Simulation summary

[CAM-B3LYP+SOC] In2O7Ti2 (No. 12), -1% isotropic strain within the (001) plane: lowest optical phonon at the zone centre (negative if imaginary) = 112.8 cm⁻¹